{"compound": "tetragonal ordered Zn0.5Hg0.5S", "space_group": "P-4m2", "system": "uniaxial [100] strain of +1.5%", "method": "DFT (PBE)", "volume [Å³ per atom]": 23.7}
{"compound": "monoclinic Ti6CN5", "space_group": "C2/m", "method": "GFN1-xTB (tight binding)", "volume [Å³ per atom]": 9.3}
{"compound": "TiSi2O6", "space_group": "C2", "system": "-1.2% uniaxial strain along [010]", "method": "DFT (PBE)", "longest distance from Si to its first shell of neighbours [Å]": 1.636, "mean transverse strain [%]": -0.003}
{"compound": "orthorhombic NbWCN", "space_group": "Pmn21", "method": "DFT (PBE)", "density of states within about 0.2 eV of the Fermi level [states/eV per atom]": 0.129}
{"compound": "thenardite (Na2SO4)", "space_group": "Fddd", "system": "+1.5% equibiaxial strain in (001)", "method": "HSE06@PBE", "theoretical band gap [eV]": 7.03}
{"compound": "tetragonal Na2NiCoAs2", "space_group": "P-4m2", "method": "DFT (PBE)", "lattice constant a [Å]": 3.963, "lattice constant c [Å]": 6.910, "density [g/cm³]": 4.797, "mean distance to the nearest neighbour [Å]": 2.588, "shortest distance from Ni to its first shell of neighbours [Å]": 2.383, "longest distance from Ni to its first shell of neighbours [Å]": 2.383}
{"compound": "HfZr3O8", "space_group": "C2/m", "method": "HSE03", "theoretical smallest direct gap [eV]": 4.963}
{"compound": "CoPtSi2", "space_group": "P4mm", "method": "DFT (PBEsol)", "mean Fermi velocity [10⁵ m/s]": 3.559}
{"compound": "cubic PtGeAs", "space_group": "F-43m", "method": "DFT (PBE)", "density of states within about 0.2 eV of the Fermi level [states/eV per atom]": 0.482, "mean Fermi velocity [10⁵ m/s]": 7.601, "shear modulus (Hill average) [GPa]": 25.00, "Young's modulus (Hill average) [GPa]": 70.12, "elastic constant C11 [GPa]": 163.0, "elastic constant C12 [GPa]": 97.87}
{"compound": "rhombohedral ordered Al0.5In0.5GaO3", "space_group": "R3", "system": "using the ScInGa2O6 cell parameters", "method": "PBE0", "theoretical band gap [eV]": 4.48}
{"compound": "orthorhombic ZnGeN2", "space_group": "Pna21", "method": "PBE+U", "theoretical band gap [eV]": 1.94, "lab value": "band gap 3.2 eV"}
{"compound": "hexagonal Zr4GeAlC2", "space_group": "P-6m2", "method": "SevenNet-0 (machine-learned potential)", "bulk modulus [GPa]": 121}